1. diamond cubic Si (space group Fd-3m, no. 227), Pt–O defect pair (Pt_{Si}–O_{i}), Cs-symmetric defect, net charge -1: RPBE at r2SCAN's lattice average distance between the defect O and its 2 neighbouring Si atoms in a supercell of 64 lattice sites sampled at a single k-point 1.642 Å
2. β-Si3N4, O–O defect pair (O_{N}–O_{i}), Cs-symmetric defect, net charge 0: r2SCAN average distance to 2 neighbouring Si atoms from the defect O whose closest Si is further away 1.648 Å, minimum O-Si bond distance at the defect site 1.630 Å, total spin magnetic moment 1 μB
3. 4H-SiC (space group P63mc), Cl on C's site next to interstitial O, 4H polytype, charge -1, Cs symmetry: PBEsol at r2SCAN's lattice (remark: further local modes may be missing) average distance between the defect O atom and 2 neighboring Si atoms 1.709 Å